According to DFT-PBEsol, IrRuO4 (#65) ((010) plane strained biaxially by -1.6%) has a cell volume per atom of 10.2 A^3/atom.